DFT (PBEsol) run on hydroxylated α-cristobalite SiO2(101) (single silanols, 4.9 OH/nm²), band of the symmetric Si-C stretch of CH3 bonded to Si (mixed with the symmetric Si-O stretch of O bonded to two Si; one mode per cell) at the reacting site before the step O-SiMe3* + ZnEt2 → O-ZnEt* + SiMe3Et (earlier: SiMe3(NMe2) binds at O-H and loses NMe2 as HNMe2), 1.6 nm² supercell (remark: not checked against measurements; less sure, as it couples to atoms that were held; rough, from few k-points) finished: infrared band strength per cell, summed over the two in-plane axes = 1.1 km/mol